DFT results

Calculations on a Mg atom (in C5H5Mg; bonded to 5 C, and to 2 O of the surface) of the adsorbed product of the step O-H* + MgCp2 → O-Mg(C5H5)* + CpH on bixbyite (Ia-3) In₂O₃ with a hydroxylated (111) face carrying bridging OH at an areal density of 3.4 nm⁻² (coverage 0.56 per nm²) with r2SCAN ΔSCF on r2SCAN+rVV10 geometries (remark: not checked against measurements; the product may have lower forms) yield a Mg 2p3/2 binding energy shift with respect to the Mg atom bonded to 10 C in MgCp2 vapour of -2.05 eV, an initial-state part of the Mg 2p3/2 shift (relative to Mg bonded to 10 C in gaseous MgCp2) of -1.27 eV and a final-state (screening) part of the Mg 2p3/2 shift (relative to Mg bonded to 10 C in gaseous MgCp2) of -0.78 eV.